First-principles data

When gaseous Ti(nPr)(NMe2)3 is calculated with PBE0-D3(BJ), the interatomic distance between the central titanium atom and the carbon atom of the ligand is 2.118 Å, the interatomic distance between the central titanium atom and the nitrogen atom of the ligand is 1.889 Å, the IAO atomic charge at the Ti centre is 1.31 e and the Q_Bader of the central Ti is 2.05 e.
When a single Zn adatom on bare α-quartz SiO2(0001), closed by siloxane bridges is calculated with rev-vdW-DF2 (remark: the same calculation in r2SCAN+rVV10 missed its lab check on metal adatoms), the adsorption energy referenced to the isolated gas-phase atom (negative if bound) is -0.100 eV.
When the etch step HCl(g) → Cl (on 1 Mo) + H (on 2 Mo) (HCl splitting its H-Cl bond, starting over Mo and S) on monolayer MoS2, with one top S in 16 missing (1.40 nm² surface cell) is calculated with transition-state theory on rev-vdW-DF2//r2SCAN+rVV10 (remark: not checked against measurements), the log10 of the reaction rate per free site (s⁻¹) from the gas at 1 Torr and 25 °C is -3.0, the log10 of the reaction rate per free site (s⁻¹) from the gas at 1 Torr and 250 °C is -0.4, the log10 of the reaction rate per free site (s⁻¹) from the gas at 1 Torr and 600 °C is 1.1, the log10(k/s⁻¹) from the adsorbed state at 25 °C is 2.6 and the log10(k/s⁻¹) from the adsorbed state at 250 °C is 6.5.
When Os2Al3 (I4/mmm) (0.2 at.% excess Al) is calculated with PBEsol + transition-state theory with r2SCAN vibrations (remark: the same calculation in r2SCAN missed its lab check on diffusion in compounds; uses lower magnetic states in which it wasn't relaxed; a lower path may exist), the Arrhenius activation energy of the basal-plane mass-transport diffusion coefficient of Os (not the tracer coefficient) at 300 °C is 2.90 eV, the log10 of the mass-transport (not tracer) diffusion coefficient of Os in cm²/s at 100 °C in the basal plane is -45.0, the log10 of the mass-transport (not tracer) diffusion coefficient of Os in cm²/s at 300 °C in the basal plane is -31.3 and the log10 of the mass-transport (not tracer) diffusion coefficient of Os in cm²/s at 400 °C in the basal plane is -27.6.
We ran ωB97M-V/SMD//B3LYP-D4 on the first transition state in the aqueous cleavage of the Si-H bond of Si(OSiH3)(SiH3)(OH)-H (a cluster model of silicon with oxygen) by water (3 further explicit waters, in pure water, associative path; at this point: Si-O forms and 2 H transfers) and found that its Wiberg bond index of the Si–H bond to the leaving group is 0.83, its partial charge on the central Si from IAO population analysis is 1.25 e, its net atomic charge of the leaving H from IAO population analysis is -0.23 e and its Si-O WBO (bond being formed) is 0.49.
We ran ωB97M-V//ωB97X-D3(BJ) on IrHCl2⁻ formation by electron attachment to gas-phase IrHCl3 with loss of a neutral chlorine atom (remark: not checked against measurements) and found that its thermodynamic threshold energy at 0 K is -0.67 eV.
When an In atom (bonded to 5 O; 3.91 Å from the defect) at an O vacancy (charge 0; the missing O was bonded to 2 In and 2 Ga; nearest metals Ga at 1.5 Å, Ga at 1.7 Å, In at 2.3 Å, In at 2.4 Å and Ga at 3.4 Å) in a-InGaZnO (In:Ga:Zn = 4:1:1) is calculated with r²SCAN (remark: not checked against measurements; a learned potential made the glass; the structure isn't a minimum in HSE06; with the core hole its sign may differ), the initial-state In 1s core-level binding energy shift relative to the In average in the defect-free film is -0.10 eV and the change in the atom's initial-state In 1s binding energy on introducing the defect is -0.08 eV.
We ran a collision-limit estimate on CCSD(T)//PBE0-D3(BJ) on the gas-phase reaction AlMeCl2 → AlMeCl + Cl (remark: not checked against measurements) and found that its maximum possible log10 k∞ at 200 °C, k∞ in s⁻¹ is -37.4, its maximum possible log10 k∞ at 300 °C, k∞ in s⁻¹ is -27.9 and its maximum possible log10 k∞ at 400 °C, k∞ in s⁻¹ is -21.2.